Computed values

With GW (G0W0@PBE), we obtain for cubic boron arsenide ([001]–[110] shear strain: +3.38%) a computed band gap of 1.57 eV. Measurements on unstrained BAs (F-43m) find a band gap of 1.8 eV (approximate value).

With r²SCAN, we obtain for Co7CuTa4 [C2/m, no. 12] (remark: doubtful: it includes the strain energy of another functional's geometry) a ΔH_f of -0.03 eV/atom.

With GGA-PBEsol, we obtain for ordered InP0.5As0.5 [P-4m2, no. 115] a K_0 of 60 GPa.

With GGA-PBE, we obtain for AlCo2CuO4 [C2/m, no. 12] (+1% isotropic strain within the (001) plane) a mean atomic volume of 10.4 Å3/atom.

Calculations on IrPdSi4Ti2 [Pm, no. 6] with GGA-PBE yield a density of states N(E) averaged over approximately E_F ± 0.2 eV of 0.443 states/eV per atom.

With r²SCAN, we obtain for CuPtSn2 [P-3m1, no. 164] (remark: doubtful: it includes the strain energy of another functional's geometry) a ΔH_f of -0.33 eV/atom.

With PET-OMAD-S (machine-learned potential), we obtain for Mo2W [C2/m, no. 12] (+2% isotropic strain within the (001) plane) an E_strain of 14.67 meV atom⁻¹ and a mean in-plane stress (negative in compression) of 7.399 GPa.

Calculations on MgZnSSe [Pmm2] (+2% uniaxial strain along [001]) with r²SCANh yield a computed band gap of 3.10 eV.

Calculations on WMoO6 [P4/nmm] with GGA-PBEsol yield a softest optical mode frequency at q = 0 (negative if unstable) of -427.0 cm-1.

With r²SCAN, we obtain for Ag2CoF5 [C2/c, no. 15] a max. atomic spin moment m_s of 3.150 μ_B.

Calculations on BaHf2O6Pb [P4/mmm, no. 123] (at 2.5 GPa) with GGA-PBEsol yield a change in cell volume of -1.395 %.

With GGA-PBEsol, we obtain for ordered Sn0.375Si0.625 [P3m1, no. 156] a density of states N(E) averaged over approximately E_F ± 0.2 eV of 0.081 states/eV per atom.

With r²SCAN, we obtain for Cd2PbSeTe2 [Imm2, no. 44] (at 6 GPa) a largest Se–ligand distance in the first coordination shell of 2.837 Å and a change in cell volume of -11.59 %.

Calculations on O4PdTlY [I4mm, no. 107] (using the YPdInO4 cell parameters) with GGA-PBE yield a mean nearest-neighbor separation of 2.145 Å and an average of the 4 shortest interatomic distances from the Tl site of 2.290 Å.

Calculations on AsGaIn2N4 [I-4, no. 82] with GGA-PBEsol yield a volumetric mass density of 6.226 g/cm³, a mean nearest-neighbor separation of 2.039 Å, an a-axis lattice constant of 4.861 Å, a lattice constant c of 9.713 Å and an average of the 4 shortest interatomic distances from the As site of 2.119 Å.

With LAK, we obtain for Fe2CoPtNi4 [Pmmm] (+1.5% shear strain between [100] and [010]) a density of states N(E) averaged over approximately E_F ± 0.2 eV of 0.325 states/eV per atom, an electron spin polarization in an energy window around E_F of -25.05 % and a max. atomic spin moment m_s of 3.212 μ_B.

With GGA-PBE, we obtain for CoNiPt2 [Cm, no. 8] (ε_[100] = -1.5%, uniaxial) a density of states N(E) averaged over approximately E_F ± 0.2 eV of 1.162 states/eV per atom, a Fermi velocity averaged over the Fermi surface of 2.862 10⁵ m/s, an electron spin polarization in an energy window around E_F of -55.60 % and a max. atomic spin moment m_s of 1.860 μ_B.

With r²SCAN, we obtain for Ba2TiPbO6 [I4/m] (on the lattice of Ba2ZrPbO6) a mean clamped-ion dielectric constant of 5.942 and an orientationally averaged refractive index in the long-wavelength limit of 2.438.

With PET-OMat-S+D3(BJ) (machine-learned potential), we obtain for AlInSe3 [R-3c, no. 167] (at 8 GPa) a mean atomic volume of 20.4 Å3/atom.

With r²SCAN, we obtain for ordered Ta0.5Nb0.5 [Cmmm, no. 65] a density of states N(E) averaged over approximately E_F ± 0.2 eV of 1.341 states/eV per atom and a Fermi velocity averaged over the Fermi surface of 5.546 10⁵ m/s.

Calculations on ordered ZnS0.5Se0.5 [P3m1, no. 156] (+1% isotropic strain within the (11-20) plane) with GGA-PBEsol yield a mean atomic volume of 21.0 Å3/atom.

With LDA, we obtain for ordered TiGa0.5Al0.5 [Pmm2, no. 25] a ΔH_f of -0.48 eV/atom.

With GGA-PBEsol, we obtain for Ge9Si5 [R3m, no. 160] an a-axis lattice constant of 3.944 Å, a lattice constant c of 67.55 Å, a volumetric mass density of 4.346 g/cm³, a mean nearest-neighbor separation of 2.401 Å, a minimum distance from Si to its nearest neighbors of 2.343 Å and a largest Si–ligand distance in the first coordination shell of 2.410 Å.

Calculations on Cd3HgS2Se2 [P3m1, no. 156] (-1% isotropic strain within the (0001) plane) with r²SCAN yield a mean atomic volume of 27.0 Å3/atom.